First-principles data

## RhZn6GaSb8 in P1
r2SCAN+rVV10 results
bulk modulus B: 58 GPa

## Ni4In2RhRuO12 in P1, (100) surface
RPBE results
oxygen adsorption energy calculated with the RPBE functional: 1.05 eV
ΔE_ads(OOH) at the RPBE level: 3.15 eV
RPBE adsorption energy of O relative to that of OOH: -2.10 eV

## HfNF in P21/m
r2SCAN+rVV10 results
V/N: 12.3 Å^3/atom

## RbClO4 in P63mc
r2SCAN+rVV10 results
total magnetic moment per atom: 0.00 μ_B/atom